Formula  Space group  System  Theory  Result
WAs  Pnma  +2% biaxial strain in the (001) plane  CHGNet 0.3.0 (machine-learned potential)  elastic strain energy 5.066 meV atom⁻¹; direction-averaged in-plane stress σip (positive for tension) 2.404 GPa
Zr2Ni12Si7  P-3  -3.6% biaxial strain in the (11-20) plane, other dimensions held  PET-OMAD-S (machine-learned potential)  elastic strain energy 43.76 meV atom⁻¹; direction-averaged in-plane stress σip (positive for tension) -17.57 GPa
lanthanum cadmium platinum oxide (La2CdPtO6)  No. 148  uniaxial [1-100] strain of +1.2%  DFT (PBEsol)  elastic strain energy 0.623 meV atom⁻¹; uniaxial tensile stress (negative in compression) 1.289 GPa
nickel aluminum germanide (Ni7AlGe2)  No. 139  +0.75% biaxial strain parallel to (001)  MACE-MPA-0 (machine-learned potential)  elastic strain energy 0.434 meV atom⁻¹; direction-averaged in-plane stress σip (positive for tension) 0.715 GPa
intermetallic Fe2Pt3Pd7  No. 12  +3.6% shear, axes [010] and [100]  EAM (force field)  elastic strain energy 4.299 meV atom⁻¹; stress in shear 2.698 GPa
ordered Mg0.5Zn0.5S0.875Se0.125  No. 156  ε_biax = +3% in the (10-10) plane, all other strains zero  MACE-MPA-0 (machine-learned potential)  elastic strain energy 16.05 meV atom⁻¹; direction-averaged in-plane stress σip (positive for tension) 3.598 GPa
intermetallic Ta3W13  No. 38  uniaxial [010] strain of -1%  EAM (force field)  elastic strain energy 1.839 meV atom⁻¹; uniaxial tensile stress (negative in compression) -3.637 GPa
Cs2H2Te  No. 15  ε_biax = +2% in the (010) plane, all other strains zero  MS-PBEl  elastic strain energy 1.630 meV atom⁻¹; direction-averaged in-plane stress σip (positive for tension) 0.378 GPa
ordered Cd0.25Hg0.75S0.25Te0.75  No. 38  ε_biax = +2% in the (001) plane, all other strains zero  MACE-MPA-0 (machine-learned potential)  elastic strain energy 6.297 meV atom⁻¹; direction-averaged in-plane stress σip (positive for tension) 1.420 GPa
hafnium titanium palladium phosphide (Hf2TiPd4P4)  No. 6  uniaxial [001] strain of -1.5%  DFT (PBEsol)  elastic strain energy 2.686 meV atom⁻¹; uniaxial tensile stress (negative in compression) -3.611 GPa
ordered K0.75Na0.25NbO3  No. 229  -1.2% biaxial strain parallel to (111)  r2SCAN meta-GGA  elastic strain energy 4.277 meV atom⁻¹; direction-averaged in-plane stress σip (positive for tension) -4.281 GPa
AgAlTe2  I-42d  -1.5% biaxial strain in the (100) plane  PET-MAD-S 1.6+D3(BJ) (machine-learned potential)  elastic strain energy 2.087 meV atom⁻¹; direction-averaged in-plane stress σip (positive for tension) -0.730 GPa
Rb2K2AuBr2Cl  No. 10  +3.6% biaxial strain parallel to (001)  BEEF-vdW  elastic strain energy 5.408 meV atom⁻¹; direction-averaged in-plane stress σip (positive for tension) 0.597 GPa
tetradymite Bi2Te2S  -  +4.5% shear, axes [1-100] and [0001]  BEEF-vdW  elastic strain energy 1.289 meV atom⁻¹; stress in shear 0.220 GPa
URhGa5  P4/mmm  +1.6% uniaxial strain along [100]  MACE-MPA-0 (machine-learned potential)  elastic strain energy 2.443 meV atom⁻¹; uniaxial tensile stress (negative in compression) 2.647 GPa
niobium tin sulfide (Nb2Sn3S10)  No. 12  +3% shear, axes [010] and [100]  r²SCAN+D3(BJ)  elastic strain energy 1.484 meV atom⁻¹; stress in shear 1.282 GPa
intermetallic VWZn  No. 156  -2% biaxial strain parallel to (11-20)  SevenNet-0 (machine-learned potential)  elastic strain energy 12.52 meV atom⁻¹; direction-averaged in-plane stress σip (positive for tension) -7.267 GPa
Ba2TlPCl2  No. 187  +3% biaxial strain parallel to (0001)  MACE-MPA-0 (machine-learned potential)  elastic strain energy 9.520 meV atom⁻¹; direction-averaged in-plane stress σip (positive for tension) 1.311 GPa
hexagonal WO3  No. 191  +3.38% shear, axes [1-100] and [0001]  AM05  elastic strain energy 3.208 meV atom⁻¹; stress in shear 2.016 GPa
Chevrel-phase Mo3Te4  -  uniaxial [0001] strain of +1%  HSE06 hybrid DFT  elastic strain energy 0.157 meV atom⁻¹; uniaxial tensile stress (negative in compression) 0.241 GPa
rock-salt TiC  -  +1% axial strain along [110] at fixed cross-section  GFN1-xTB (tight binding)  elastic strain energy 1.470 meV atom⁻¹; uniaxial tensile stress (negative in compression) 4.413 GPa
ordered Ga0.2In0.8As0.4Sb0.6  No. 119  uniaxial [100] strain of +2%  vdW-DF2  elastic strain energy 1.651 meV atom⁻¹; uniaxial tensile stress (negative in compression) 0.818 GPa
strontium niobium nitride (Sr2NbN3)  No. 15  +1% biaxial strain parallel to (001)  SevenNet-0+D3(BJ) (machine-learned potential)  elastic strain energy 1.313 meV atom⁻¹; direction-averaged in-plane stress σip (positive for tension) 1.193 GPa
intermetallic PtAg3  No. 221  +3.6% shear, axes [001] and [110]  EAM (force field)  elastic strain energy 4.149 meV atom⁻¹; stress in shear 2.316 GPa